Calculated properties

Compound	Space group	System	Method	Remark	Result
In-Ga-Zn oxide (amorphous, 1:4:1 metal atomic ratio)	-	O atom (neighbours Ga at 1.84 Å (which has 4 O), Ga at 1.96 Å (5 O), In at 2.11 Å (5 O)), melt-quench model no. 3, without defects, 1 eV smearing, energy calibration from the experimental ZnO peak position	r2SCAN with a full core hole	not checked against measurements; a learned potential made the glass	O K-edge σ_abs at peak 1 of 3 0.98 Mb; O K-edge XAS intensity at the top of peak 2 of 3 (as a cross section) 0.72 Mb; O K-edge absorption cross section at the 3rd of 3 peaks 1.06 Mb
a Si vacancy near the interface of HfSiO4 on Si(001)	-	1.8 Å into the Si from interface 1, the upper (001) face of Si against HfSiO4, at a site bonded to 4 Si	HSE06	one site in one model; a nearby site is lower; a lower state of another sort isn't counted; the defect moves or rebonds away from this site; includes a wider rearrangement of the stack; its rebonding leaves an atom further out short of a bond; not converged with the cell's size; this method missed its lab check	U_eff (q = 0) 0.23 eV; U_eff (q = -1) -0.03 eV
Hf/Cu(110) (single adatom)	-	-	transition-state theory on PBEsol with r2SCAN+rVV10's prefactor	the same calculation in r2SCAN+rVV10 missed its lab check on barriers; the adatom is metastable, as it's lower once it enters or rearranges the surface; the adatom is partly embedded, or the surface buckles under it; the prefactor is assumed, and may be tenfold off; only a scale, as the barrier is under 3 kT	atomic exchange rate per path, adatom with surface atom, at 25 °C 6.2e+11 s⁻¹; atomic exchange rate per path, adatom with surface atom, at 100 °C 8.2e+11 s⁻¹; atomic exchange rate per path, adatom with surface atom, at 250 °C 1.1e+12 s⁻¹; atomic exchange rate per path, adatom with surface atom, at 400 °C 1.3e+12 s⁻¹
Bi diffusion along the coincidence interface of Cu(111) with bcc Ta(110)	-	matched at 14:10 surface cells, rotated by 10.2°, Ta strained by 3.1% and -2.7%	r²SCAN	this method missed its lab check; an idealized interface	Arrhenius activation energy for diffusion along [1̄01], including any point-defect formation term 1.49 eV; Arrhenius activation energy for diffusion along [12̄1], including any point-defect formation term 1.49 eV; minimum activation energy over directions, referenced to bulk diffusion 0.03 eV; minimum Q_gb plus segregation energy, relative to lattice diffusion -0.62 eV
rhombohedral LaAlO₃	R3̄c, rhombohedral	Taᵢ	HSE06	this charge state isn't settled	closest tantalum–oxygen distance, charge state +2 1.93 Å; closest tantalum–oxygen distance, charge state +1 2.03 Å; closest tantalum–oxygen distance, charge state 0 2.03 Å; closest tantalum–oxygen distance, charge state -1 2.11 Å
TiSi	Pnma, orthorhombic	Irᵢ	r²SCAN	-	Bader charge on Ir -2.07 e; magnetic moment on the Ir atom 0 Bohr magnetons; Ω_rel 25.3 Å³; shortest Ir-Si interatomic distance 2.32 Å; shortest Ir-Ti interatomic distance 2.36 Å
α-quartz SiO2(10-10) with 7.6 vicinal silanols per nm², after replacing 0.8 OH per nm² by Cl	-	reaction OH(surface) + HCl(g) → Cl(surface) + H2O(g), 1.31 nm² supercell	rev-vdW-DF2//r2SCAN+rVV10	not checked against measurements	cumulative average reaction energy up to this coverage, starting from zero 0.50 eV
first transition state in the aqueous cleavage of the Si-Sb bond of SiF3-SbH2 (a cluster model of antimony-doped silicon) by water	-	3 further explicit waters, in pure water, associative path; at this point: Si-O forms and H transfer	ωB97M-V/SMD//B3LYP-D4	-	WBI of the Si–Sb bond to the leaving group 0.93; intrinsic atomic orbital (IAO) charge on the Si center 1.65 e; IAO charge on the leaving Sb 0.15 e; WBI of the forming Si–O bond 0.24
HF-treated Al₂O₃(11̄02) (alpha phase, bare before treatment, 12.3 molecules adsorbed per nm²)	-	reaction HF(g) → HF(surface, split or whole), 1.22 nm² supercell	RPA@PBEsol//r2SCAN+rVV10	not checked against measurements; a rebuilt layer, which a real surface needn't reach	cumulative average reaction energy up to this coverage, starting from zero -1.59 eV
gas-phase dissociation Ge(hmds)(OH)⁻ → Ge(hmds) + OH⁻	-	hmds: bis(trimethylsilyl)amido	ωB97M-V//ωB97X-D3(BJ)	not checked against measurements	dissociation energy D_0 3.11 eV
Si(100)-(2×1) fully covered by NH₂–Si–Si–H dimers, all oriented the same way within the row	-	etch step (*Si)2(*SiH)Si(NH2) + HF(g) + HF(g) → (*Si)(*SiH)SiF(NH2) + *SiH + HF(g) (HF breaking the Si-Si back bond, with a second HF as the proton's relay), cell area 1.18 nm²	HSE06-D3(BJ)//r2SCAN+rVV10 with a ωB97M-V cluster correction	not checked against measurements; a better way to the gas may need less	desorption energy of the gas-phase product 0.35 eV
AlHI_ads → AlI_ads + H_ads on aluminum-terminated Ni₂Al₃(101̄1)	-	-	optB88-vdW//rev-vdW-DF2	this method puts whole depositions too far uphill	reaction energy relative to isolated adsorbed species, without coadsorbate interactions -0.25 eV
O/Ir(100) with 27.2 O atoms nm⁻² adsorbed on the originally clean surface	-	1.18 nm² supercell	r2SCAN+rVV10	a rebuilt layer, which a real surface needn't reach; from a provisional projection	avg. ICOHP(Ir–Ir) of intact backbonds before modification (lifted surface Ir bound to 4 added O) -1.69 eV; modified-surface mean ICOHP for the intact backbonds to Ir at a lifted surface Ir atom that binds 4 of the introduced O atoms -1.57 eV
the gas-phase abstraction MoO2Cl2 + GeH3 → MoO2Cl + GeH3Cl	-	-	CCSD(T)//ωB97X-D3(BJ)	the same calculation in ωB97M-V missed its lab check on transition metals' reaction enthalpies	enthalpy change of the reaction at 298 K 1.3 kJ mol⁻¹
non-polar orthorhombic (Pbcn) Hf0.5Zr0.5O2 with Sc on 12.5% of the cation sites and Mo on 6.25% of the cation sites	-	stress-free, one quasi-random Hf13Zr13Sc4Mo2O64 cell	r2SCAN+rVV10	not checked against measurements	shortest pseudocubic lattice parameter 4.926 Å; pseudocubic lattice parameter b_pc, with a_pc ≤ b_pc ≤ c_pc 5.188 Å; maximum pseudocubic lattice parameter 5.690 Å
amorphous In-Zn mixed oxide with a molar In-to-Zn ratio of 5:1	-	In atom (bonded to 5 O at 2.07 to 2.28 Å) (the lower in coupling of 2 such), no defects, quench #6	r²SCAN	such values missed their lab check, which had only other elements; a learned potential made the glass	indium-115 quadrupolar coupling C_Q -229 MHz; electric field gradient asymmetry parameter 0.67
amorphous In-Ga oxide (In:Ga = 1:1)	-	Ga atom (with a share of the trapped electrons; neighbours O at 1.83, 1.85 and 1.94 Å; nearest metal In at 2.57 Å; 1.59 Å from the defect) at an O vacancy (charge 0; the missing O was bonded to 1 In and 2 Ga; nearest metals In at 1.3 Å, Ga at 1.6 Å, In at 3.5 Å, Ga at 3.5 Å and Ga at 3.5 Å)	r²SCAN	not checked against measurements; a learned potential made the glass; includes a lasting rearrangement of the glass; with the core hole its sign may differ	initial-state gallium 1s core-electron binding energy minus its mean value in the film without defects 0.18 eV; change in the atom's initial-state Ga 1s binding energy on introducing the defect 0.04 eV
GaF₃(011̄2) with one added GaF₃ unit	-	ligand transfer F* + AlCl(CH3)2 → CH3* + AlFCl(CH3), which hands CH3 to the added Ga atom (originally bonded to 6 F), 2.01 nm² supercell	RPBE//r2SCAN+rVV10	r2SCAN+rVV10 missed its lab check on barriers; a higher saddle may lie on the way; a lower path may exist; the barrier may be largely the molecule's release from another site	reaction barrier with respect to the adsorbed reactant 1.22 eV; transition-state energy relative to the separated reactants 0.15 eV; backward barrier from the adsorbed product state 1.34 eV
amorphous Ga-Zn oxide (Ga:Zn = 1:2)	-	O atom (of those within 4 Å) whose 1s level changes most at an O vacancy holding two H (charge 0)	r2SCAN ΔSCF	not checked against measurements; a learned potential made the glass; some sites include a lasting rearrangement of the glass	mean O 1s core-level binding-energy shift over 7 sites (relative to the O mean in the defect-free film) -0.20 eV; lowest O 1s core-level shift among 7 sites, relative to the mean O 1s binding energy of the defect-free film -1.16 eV; maximum ΔE_B(O 1s) over 7 sites, referenced to the mean for O in the defect-free film 0.25 eV; O 1s ΔBE spread (1σ over 7 sites) 0.49 eV
wurtzite GaN	P63mc	Fe on Ga's site next to Li on Ga's site, charge +1, spin 3, about Cs symmetry, nucleus: Ga with 4 N at 1.93 to 1.96 Å, 3.2 Å from the atom with the most spin, mean of 2 alike, the lower in isotropic coupling's size of 2 such	DD-PBE0 on HSE06 geometries	may be spin-contaminated; the isotropic part lacks core polarization	Fermi contact term for ⁶⁹Ga -10.1 MHz; ⁶⁹Ga anisotropic hyperfine parameter b (A∥ = a + 2b) 1.07 MHz
CoSi₂	Fm3̄m, cubic	Moᵢ–Vac_Co complex, in a hole beside the vacant site	LAK + defect scattering theory	not checked against measurements	residual resistivity increase per at.% of defects, dilute limit 24.5 μΩ cm per at.%
Nb_Mg-doped MgZnO₂ (Pmc2_1, 3.12% of Mg sites, 6.6×10^20 cm^-3)	-	ordered-alloy model without spin-orbit coupling, periodic arrangement of neutral dopant atoms, undoped bulk r2SCAN cell dimensions	LAK on r2SCAN geometries	not checked against measurements	VBM shift upon doping, with host-core alignment -0.014 eV; spectral weight retained by the valence band edge 93 %; Nb contribution to the valence band maximum 0.0 %; E_v(minority spin) − E_v(majority spin) 0.002 eV; conduction-band shift ΔE_c relative to the undoped crystal, aligned at the host cores -0.030 eV; unfolded spectral weight of the conduction band minimum 98 %
excess Zn atom in non-crystalline La₂Si₂O₇	-	total cell charge 0, mean over cells of the lowest-energy site	r²SCAN	a learned potential made the glass	Bader charge on the Zn atom 0.19 e; total spin moment M_tot 0.0 Bohr magnetons
Al(CH₃)₂Cl* → Al(CH₃)₂* + Cl* on NiAl(110) (Al/Ni-terminated) with 3.0 nm⁻² of preadsorbed N,N'-dimethylacetamidinate	-	1.64 nm² cell, Me-amd: N,N'-dimethylacetamidinate	optB88-vdW//rev-vdW-DF2	the same calculation in rev-vdW-DF2 missed its lab check on clean surfaces' barriers	activation energy from the adsorbed reactant 1.14 eV; E_TS − E(gas-phase reactant) 0.51 eV